Calculated properties

Q: What does CCSD(T) with measured sublimation enthalpies give for the reaction 2/3 Al(CH3)3(g) + MoO2I2(g) → Mo(s) + 2/3 AlI3(g) + 2 CO(g) + 3 H2(g)?
A: The reaction enthalpy at 298 K is 0.70 eV.

Q: What does ωB97M-V with measured sublimation enthalpies give for the reaction Co(tmeda)Cl2(g) + chd(g) → Co(s) + tmeda(g) + C6H6(g) + 2 HCl(g) (chd: 1,3-cyclohexadiene, tmeda: tetramethylethylenediamine) (remark: this method missed its lab check)?
A: The reaction enthalpy at 298 K is 1.07 eV.